DFT results

the reaction CH2CHC* → CHCHC* + H* on Rh(100) / harmonic transition-state theory on RPBE//rev-vdW-DF2 / log10 of the forward rate coefficient in s⁻¹ at 200 °C 5.1 / log10 of the forward rate coefficient in s⁻¹ at 300 °C 6.4 / log10 of the forward rate coefficient in s⁻¹ at 400 °C 7.4 / log₁₀(k_−1/s⁻¹), reverse step, per site with θ = 1 for each reacting adsorbate, T = 300 °C 7.7
reaction IrCl(CO)3* → IrCl(CO)2* + CO* on Si-terminated IrSi(011) (axes b < a < c) precovered with 7.6 Si per nm², slab area 1.57 × 10⁻¹⁴ cm² per cell / harmonic transition-state theory on rev-vdW-DF2 (remark: this method missed its lab check on clean surfaces' barriers; an adsorbed state may be short-lived; it may split as it lands; only an estimate, as no saddle converged; may be too fast, as any rise to the separated fragments isn't counted) / log10 of the forward rate coefficient in s⁻¹ at 200 °C 8.3 / log10 of the forward rate coefficient in s⁻¹ at 300 °C 9.6 / log10 of the forward rate coefficient in s⁻¹ at 400 °C 10.5
Ru(CH2CHCHCH2)(CO)3* → Ru(CO)3* + CH2CHCHCH2* on Ru(0001) with 1.9 CH2CHCHCH2/nm² preadsorbed, slab area 1.59 × 10⁻¹⁴ cm² per cell / harmonic transition-state theory on rev-vdW-DF2 (remark: this method missed its lab check on clean surfaces' barriers; a ligand is bound by another atom than usual; may be too fast, as any rise to the separated fragments isn't counted) / log10 of the forward rate coefficient in s⁻¹ at 200 °C 2.3 / log10 of the forward rate coefficient in s⁻¹ at 300 °C 4.2 / log10 of the forward rate coefficient in s⁻¹ at 400 °C 5.5
reaction TaCp2* + H* → Ta(Cp)* + CpH* on N-terminated ε-TaN(10-11) / harmonic transition-state theory on rev-vdW-DF2 (remark: this method missed its lab check on barriers; the barrier may be far too high, as the path may not begin at the reactant's lowest pose) / log10 k_fwd (s⁻¹ per site, unit coverages) at 200 °C -19.3 / log10 k_fwd (s⁻¹ per site, unit coverages) at 300 °C -13.4 / log10 k_fwd (s⁻¹ per site, unit coverages) at 400 °C -9.2 / log₁₀(k_−1/s⁻¹), reverse step, per site with θ = 1 for each reacting adsorbate, T = 300 °C -9.7
the reaction SiBrCl2* → SiBrCl* + Cl* on Sc/Si-terminated ScSi(010) (axes c < a < b) / harmonic transition-state theory on r2SCAN+rVV10//rev-vdW-DF2 (remark: the same calculation in rev-vdW-DF2 missed its lab check on barriers; the barrier may be too low, as DFT didn't follow the whole path) / log10 of the forward rate coefficient in s⁻¹ at 200 °C 11.5 / log10 of the forward rate coefficient in s⁻¹ at 300 °C 11.6 / log10 of the forward rate coefficient in s⁻¹ at 400 °C 11.8 / log₁₀(k_−1/s⁻¹), reverse step, per site with θ = 1 for each reacting adsorbate, T = 300 °C 0.5
reaction Ir(acac)3* → Ir(CH3C(O)CC(CH3)O)(acac)2* + H* on Ir(111) precovered with 3.7 NH per nm², 1.61 nm² cell, acac: acetylacetonate / harmonic transition-state theory on optB88-vdW//rev-vdW-DF2 (remark: the same calculation in rev-vdW-DF2 missed its lab check on clean surfaces' barriers; the layer has a lower arrangement that the search missed; the layer rearranges into a higher form than its reference, and a lower one may exist; the search may have missed a lower arrangement of the layer; may be too fast, as any rise to the separated fragments isn't counted) / log10 of the forward rate coefficient in s⁻¹ at 200 °C 6.8 / log10 of the forward rate coefficient in s⁻¹ at 300 °C 7.9 / log10 of the forward rate coefficient in s⁻¹ at 400 °C 8.7
the reaction SiH2I2* → SiHI2* + H* on Ru/Si-terminated CsCl-type RuSi(110) precovered with 14.4 Si per nm², 0.97 nm² cell / harmonic transition-state theory on optB88-vdW//rev-vdW-DF2 (remark: the same calculation in rev-vdW-DF2 missed its lab check on clean surfaces' barriers; the surface itself rearranges) / log10 of the forward rate coefficient in s⁻¹ at 200 °C 7.5 / log10 of the forward rate coefficient in s⁻¹ at 300 °C 8.4 / log10 of the forward rate coefficient in s⁻¹ at 400 °C 9.0 / log₁₀(k_−1/s⁻¹), reverse step, per site with θ = 1 for each reacting adsorbate, T = 300 °C 2.2 / common logarithm of the reaction probability per molecule striking the surface from the gas at 300 °C -3.1
the reaction Al(CH3)ClF* → AlClF* + CH3* on Al-terminated D023-ZrAl3(110) / harmonic transition-state theory on r2SCAN+rVV10//rev-vdW-DF2 (remark: the same calculation in rev-vdW-DF2 missed its lab check on barriers) / log10 of the forward rate coefficient in s⁻¹ at 200 °C 8.5 / log10 of the forward rate coefficient in s⁻¹ at 300 °C 9.3 / log10 of the forward rate coefficient in s⁻¹ at 400 °C 9.8 / log₁₀(k_−1/s⁻¹), reverse step, per site with θ = 1 for each reacting adsorbate, T = 300 °C 12.9 / common logarithm of the reaction probability per molecule striking the surface from the gas at 300 °C 0.0
splitting of surface-bound SiH2Cl2 into surface-bound SiH2Cl and Cl on the Co/Si-terminated (100) face of CoSi already carrying 4.3 PF3 adsorbates per square nanometer, slab area 1.17 × 10⁻¹⁴ cm² per cell / harmonic transition-state theory on rev-vdW-DF2 (remark: this method missed its lab check on clean surfaces' barriers; the barrier may be too low, as DFT didn't follow the whole path) / log10 of the forward rate coefficient in s⁻¹ at 200 °C 4.4 / log10 of the forward rate coefficient in s⁻¹ at 300 °C 5.9 / log10 of the forward rate coefficient in s⁻¹ at 400 °C 6.9 / log₁₀(k_−1/s⁻¹), reverse step, per site with θ = 1 for each reacting adsorbate, T = 300 °C 3.0 / log10 of the reactive uptake coefficient at 300 °C, excluding site blocking by the layer -4.0
the reaction MoO2(acac)2* → MoO2(CH3C(O)CC(CH3)O)(acac)* + H* on Mo(110) precovered with 1.1 acac per nm², 1.75 nm² cell, acac: acetylacetonate / harmonic transition-state theory on r2SCAN+rVV10//rev-vdW-DF2 (remark: the same calculation in rev-vdW-DF2 missed its lab check on clean surfaces' barriers; the program warned about an electronic state; the barrier may be far too high, as the path may not begin at the reactant's lowest pose; the search may have missed a lower arrangement of the layer; may be too fast, as any rise to the separated fragments isn't counted) / log10 of the forward rate coefficient in s⁻¹ at 200 °C 3.9 / log10 of the forward rate coefficient in s⁻¹ at 300 °C 5.5 / log10 of the forward rate coefficient in s⁻¹ at 400 °C 6.7
ring-opening step cyclo[C(CC)CCCHCH]* → CHCHC(CC)CC* on Al/Ru-terminated RuAl(110) / harmonic transition-state theory on r2SCAN+rVV10//rev-vdW-DF2 (remark: the same calculation in rev-vdW-DF2 missed its lab check on barriers; the slab's lower magnetic state isn't used) / log10 of the forward rate coefficient in s⁻¹ at 200 °C -3.4 / log10 of the forward rate coefficient in s⁻¹ at 300 °C -0.5 / log10 of the forward rate coefficient in s⁻¹ at 400 °C 1.6 / log10(k_−1/s⁻¹), reverse step, T = 300 °C 5.3
the reaction SiCl2(CH3)2* → SiCl2CH3* + CH3* on Ni(111) / harmonic transition-state theory on RPBE//rev-vdW-DF2 (remark: only an estimate, as no saddle converged; further bonds break past the saddle; the reactant is unbound in this method, so this means little) / log10 of the forward rate coefficient in s⁻¹ at 200 °C -3.5 / log10 of the forward rate coefficient in s⁻¹ at 300 °C -0.9 / log10 of the forward rate coefficient in s⁻¹ at 400 °C 1.0